Computed values

| formula | symmetry | functional | B_0 [GPa] |
|---|---|---|---|
| AlIn4P4Sb | Imm2 | PET-OMAD-S (machine-learned potential) | 62 |
| SrInN | P4/nmm | LDA | 74 |
| Zn3Cd2BeTe6 | P3m1 | PET-OMat-S (machine-learned potential) | 40 |
| Mn8B3C | P422 | PBEsol | 355 |